HSE06 hybrid DFT predicts that Pd5PtCu4 (P2/m) has a calculated band gap of 0.0 eV.
r²SCANh predicts that Cs2Li2TiSe4 (C222) has a calculated band gap of 2.9 eV.